NaSrBO$_3$ in C2/m, No. 12 by GGA-PBEsol → formation enthalpy -2.60 eV per atom
SrCuAs in P-6m2, (11-20) surface, 10.4 Å film by r²SCAN → E$_{vac}$ − E$_{CBM}$ 3.11 eV
MgIrZn$_2$O$_6$ in R3, No. 146 by r²SCAN → DOS near E$_F$ (about ±0.4 eV) 0.545 states/eV per atom
MgHgZn2Se4 in I-4 by GGA-PBEsol → bulk modulus B 56 GPa
high-pressure clinoenstatite (MgSiO$_3$) in C2/c, No. 15, point defect Pb$_\text{Si}$, sublattice concentration 1/8 by PBEsol+D3 (remark: doubtful: it includes the strain energy of another functional's geometry) → ΔE$_{sub}$ 7.56 eV
UFe3B2 in P6/mmm, #191, neutral uranium vacancy, 36-atom cell by r²SCAN (remark: doubtful: the cells may be in different spin or electronic states, so their differences needn't come from the stated change) → DOS near E$_F$ (about ±0.4 eV) 0.667 states/eV per atom
Pt4NiCu11 in Fmmm, Au substituting for Cu (site 5 of 5), 1 in 22 by r2SCAN+SOC (remark: doubtful: it includes the strain energy of another functional's geometry) → ΔE$_{sub}$ 0.27 eV
SrAuAs(110) in I4$_1$md, No. 109, 7.7 Å slab by HSE03 → calculated bandgap energy 0.63 eV
Pb2SnSeTe2 in P3m1, (11-20) surface, 6.7 Å film by GGA-PBEsol → calculated bandgap energy 0.41 eV
Au2AgZn in R-3m, (11-20) surface, 7.2 Å film by SevenNet-l3i5 (machine-learned potential) → surface energy 0.84 J/m2
RbCdGeAs2 in P-1, (110) surface, 12.5 Å film by PET-MAD-S 1.6 (machine-learned potential) → surface energy 0.32 J/m2
TiNb2Mo3 in Cmm2 by GGA-PBEsol → lowest zone-centre optic mode frequency (negative when imaginary) 65.14 cm⁻¹
Y$_2$Se$_3$ in C2/m, No. 12, point defect V$_\text{Se}$ (q = 0) (site 2 of 2), Se-rich case, periodic cell with 30 atoms by PET-OMat-S+D3(BJ) (machine-learned potential) → E$_{form}$ 4.10 eV
Mn$_2$Ta$_2$O$_7$ in C2/m, No. 12 by r²SCAN (remark: not the ground state) → mean atomic volume 14.2 Å^3/atom
La$_2$AlSi(010) in Amm2, No. 38, 4.5 Å slab by PBEsol+SOC (remark: doubtful) → DOS near E$_F$ (about ±0.2 eV) 1.255 states/eV per atom
Fe2Al in P-3m1, (0001) surface, 12.7 Å film by GGA-PBEsol → calculated bandgap energy 0.00 eV